Calculated properties

At the DFT (r2SCAN) level, an isolated Tc solute atom in Nb3C (space group Pmmn, #59) shows an enthalpy of solution of Tc substituting for Nb of 0.25 eV, a ΔH_sol(Tc on Nb site) at saturation of 1.22 eV and a misfit volume of substitutional technetium on the niobium sublattice of -4.5 Å^3.